When the (010) surface of CuCd2InSe4 (space group Cm) (10.5 Å film) is calculated with HISS, the IP is 5.91 eV.
When a silicon dopant on a cobalt site (Si_Co) in L10 PtCo (space group P4/mmm) (1 in 16) is calculated with HSE06, the density of states within about 0.4 eV of the Fermi energy is 0.335 states/eV per atom, the spin polarisation in the vicinity of the Fermi level is -34.37 % and the largest atomic spin magnetic moment is 2.430 μB.